Simulation summary

r2SCANh gives orthorhombic NaFe4In2SbO12 (space group Pmma) a ΔH_f of -1.78 eV atom⁻¹.

r²SCAN gives orthorhombic Cu3SiO5 (space group Pmn2_1) a crystal density of 5.13 g cm⁻³, a signed distance to the hull of all other phases (positive above) of 168 meV atom⁻¹ and a cohesive energy E_c of 4.75 eV atom⁻¹.

r2SCAN+rVV10 predicts that trigonal YNi4PSe4 (space group P3m1) (remark: the magnetic order is undecided) has a magnetization M of 0.13 Bohr magnetons per atom.

r²SCAN gives LaMg3N3 (space group Pc) a ΔH_f of -1.03 eV atom⁻¹.

r²SCAN predicts that orthorhombic V2Pd4Au3 (space group Immm) has an atomic volume of 15.6 Å³ per atom.

r²SCAN gives cubic Fe7Co8In (space group Pm-3m) a largest local moment of 3.12 μB, a μ_0M_s of 2.12 T, an absolute DOS spin polarization at E_F of 34 % and an energetic preference for ferromagnetism over the lowest-lying alternative ordering of 243 meV per magnetic atom.

HSE06 fit to orders gives orthorhombic NiFe2O4 (space group I2_12_12_1) (transition: Curie) a Curie-Weiss temperature from HSE06 energy mapping of -916 K.

r²SCAN predicts that UNb3 (space group P4/nmm) has an atomic volume of 18.6 Å³ per atom.